compound & functional & V/N [Å³ per atom] \\
\hline
cubic perovskite KPbCl$_{3}$ & r2SCAN meta-GGA & 36.0 \\